r2SCAN predicts that a neutral N vacancy in Li4Mg2HfZr3N8 (space group R-3m) has a vacancy-induced change in total magnetic moment of 0.00 μB.